First-principles data

| Crystal | Symmetry | Case | Functional | Remark | Result |
|---|---|---|---|---|---|
| amorphous SiO2 with 4.1 OH per nm² | - | (cyclopentadienyl)tris(dimethylamido)hafnium adsorbed, 1.45 nm² cell | transition-state theory on r²SCAN+rVV10 | not checked against measurements; one patch of a glass that a learned potential made; the slab has a lower form | Arrhenius activation energy Ea,des for desorption of the intact molecule, T = 250 °C 1.21 eV; log10 of the attempt frequency for molecular desorption in s⁻¹ at 250 °C 20.6; log10 of the molecular desorption rate constant in s⁻¹ at 150 °C 6.2; log10 of the molecular desorption rate constant in s⁻¹ at 250 °C 9.0; log10 of the molecular desorption rate constant in s⁻¹ at 350 °C 10.9; log10 of the molecular desorption rate constant in s⁻¹ at 450 °C 12.2 |
| NH3 adsorbed on fluorinated β-Ga2O3(010), with 2.9 terminal F and 8.7 bridging F per nm² | - | coverage 0.73 per nm², intact | RPBE-D3//r²SCAN+rVV10 | not checked against measurements; the surface is metastable, as it has a lower form; a bond of the surface opens | binding energy to the surface (negative if bound) -1.80 eV |
| 3-atom Zn cluster on the bare AlN(10-10) surface | - | lowest-energy isomer identified, without surface reaction | rev-vdW-DF2 | the same calculation in r2SCAN+rVV10 missed its lab check; the flat form isn't level | energy released per atom when isolated adatoms aggregate into the cluster (positive if exothermic) 0.03 eV; energy to remove one atom from the cluster as an isolated adatom 0.12 eV; E_form per atom (vs. bulk metal) 0.33 eV; cohesive energy per atom of the adsorbed cluster, including its bonding to the surface, vs. free atoms (positive = bound) 0.78 eV |
| a-InGaZnO (In:Ga:Zn = 5:1:3) | - | O atom (bonded to 2 In and 2 Zn; 3.61 Å from the defect) at an O vacancy holding two H (charge +2; as one H on metal and a hydroxyl; the missing O was bonded to 3 In and 1 Zn; nearest metals In at 2.0 Å, In at 2.5 Å, In at 2.6 Å, Zn at 2.6 Å and In at 3.6 Å) | r²SCAN | not checked against measurements; a learned potential made the glass; without the cell's charged background, about 0.2 eV higher per unit of positive charge; with the core hole its sign may differ | O 1s BE shift (initial state only) vs. mean O BE of the defect-free film -0.23 eV; O 1s binding energy shift in the initial-state approximation, relative to the same atom without the defect 0.09 eV |
| rock-salt GaN doped with 33.3 at.% Yb (cation basis) | - | fully relaxed Ga32Yb16N48 supercell, one special quasi-random structure | LDA | the same calculation in r2SCAN+rVV10 missed its lab check | relative energy with respect to the wurtzite phase 377.8 meV per formula unit |
| the Ti adatom on Si-terminated C54 TiSi2(111) | - | ideal cut, with a the shortest axis and c the longest | r²SCAN | not checked against measurements; a lower path may exist; uses lower magnetic states in which it wasn't relaxed; another, rearranged cut of this plane is lower; the path runs obliquely to this direction | Vineyard prefactor for hopping along [-110] 13 THz; TS imaginary frequency, magnitude, [-110] direction 2.3 THz |
| H⁻ production by DEA to gas-phase InHI with InI as the neutral fragment | - | - | PBE0-D3(BJ)//ωB97X-D3(BJ) | not checked against measurements | 0 K thermochemical limit for the reaction 0.28 eV |
| β-Si3N4 | P63/m | Cr on Si's site, neutral, 2 unpaired electrons, 1e20 defects/cm³ | PBEsol (partly with r²SCAN force constants) + T-matrix and Boltzmann transport | the same calculation in r2SCAN missed its lab check; leaves out scattering by the defect's spin or reorientation; this method makes the pure crystal's conductivity far too high | average inverse relaxation time for phonon-defect scattering at 2 THz 0.74 ns⁻¹; average inverse relaxation time for phonon-defect scattering at 3 THz 8.2 ns⁻¹; average inverse relaxation time for phonon-defect scattering at 4 THz 24 ns⁻¹; average inverse relaxation time for phonon-defect scattering at 6 THz 150 ns⁻¹; average inverse relaxation time for phonon-defect scattering at 8 THz 110 ns⁻¹; average inverse relaxation time for phonon-defect scattering at 12 THz 87 ns⁻¹ |
| B2 YMg | Pm-3m, cubic | r2SCAN lattice parameters and atomic positions | LAK | - | ρ₀λ product (constant mean free path approximation) 12.5 ×10⁻¹⁶ Ω m² |
| holes self-trapped as a peroxide in the +2 charge state in amorphous indium gallium oxide (In:Ga atomic ratio 2:1) | - | within a few Å of an O site at EV, initially d(O–Ga) = 1.88 Å and d(O–In) = 2.09, 2.55 Å, EF = EC, vs. pristine film | HSE | a learned potential made the glass; not checked against measurements, and a related check on crystals missed; one site in one model | E^f (q = +2) 2.29 eV |
| amorphous TiO2 surface with an OH density of 4.1 nm⁻² | - | reaction O-H* + butanal → O-(butanal·H)*, cell footprint 1.46 nm², gas pressure set to 10 Pa | transition-state theory on r²SCAN+rVV10 | this method missed its lab check on sticking probabilities; one patch of a glass that a learned potential made; the product can fall back, so it assumes a further step that takes 1 s | log10(r_net / s⁻¹) per site at 150 °C, competing reactions neglected -4.5; log10(r_net / s⁻¹) per site at 250 °C, competing reactions neglected -6.2; log10(r_net / s⁻¹) per site at 350 °C, competing reactions neglected -7.5; log10(r_net / s⁻¹) per site at 450 °C, competing reactions neglected -8.4 |
| CoSi2 | Fm-3m, cubic | freestanding 0.31 nm thick membrane with (111) surface orientation, made, slab of 3 atomic planes cleaved to leave Si 0.77 Å above the underlying Co plane on each face, conduction along [1-21] at 300 K | RPBE on rescaled r²SCAN geometries | not checked against measurements | ballistic electrical conductance per unit transverse length 4.35 G₀/nm; Sharvin conductance per unit area 1.08 ×10¹⁵ S/m²; Sharvin conductance per unit area relative to the bulk value 1.36; bulk-normalized conductivity (CRTA, same τ as bulk) 1.48 |
| gaseous Mo(N(CH3)2)3(OSiH3) | - | - | PBE0-D3(BJ)//ωB97X-D3(BJ) | - | spin-splitting energy E(S = 1) − E(S = 0) 18.3 kJ/mol |
| the gas-phase protolysis WF6 + HCl → WClF5 + HF | - | - | transition-state theory with Eckart tunneling on r²SCAN-D4//ωB97X-D3(BJ) | the same calculation in ωB97M-V missed its lab check on rates; part of the path wasn't followed, so the barrier may be higher | log10 of the high-pressure-limit rate constant (cm³ molecule⁻¹ s⁻¹) at 100 °C -25.6; log10 of the high-pressure-limit rate constant (cm³ molecule⁻¹ s⁻¹) at 200 °C -22.8; log10 of the high-pressure-limit rate constant (cm³ molecule⁻¹ s⁻¹) at 300 °C -21.0; log10 of the high-pressure-limit rate constant (cm³ molecule⁻¹ s⁻¹) at 400 °C -19.7 |
| cyclo[C(CH2CH3)CH2CH2CH2CH2CH] adsorbed on Mo(111) | - | - | rev-vdW-DF2 | this method missed its lab check on binding energies | harmonic free energy of adsorption at 10 Pa and 200 °C -0.13 eV; harmonic free energy of adsorption at 10 Pa and 300 °C 0.17 eV; harmonic free energy of adsorption at 10 Pa and 400 °C 0.46 eV |
| bare Ru(0001) | - | Si atom (bonded to 3 Ru of the surface) of reacted SiH2I2 (split into Si (on Ru), 2 × H (on Ru) and 2 × I (on Ru)), coverage 0.99 per nm² | r²SCAN ΔSCF on r²SCAN+rVV10 geometries | not checked against measurements; other products may be lower | Si 2p3/2 core-level shift relative to Si bonded to 2 H and 2 I in gas-phase SiH2I2 after adding the work function of the adsorbate-free surface -4.55 eV; initial-state contribution to the Si 2p3/2 core-level shift relative to Si bonded to 2 H and 2 I in gas-phase SiH2I2, after adding the work function of the adsorbate-free surface -1.12 eV; final-state (screening) part of the Si 2p3/2 shift (relative to Si bonded to 2 H and 2 I in gaseous SiH2I2, after adding the adsorbate-free surface's work function) -3.43 eV |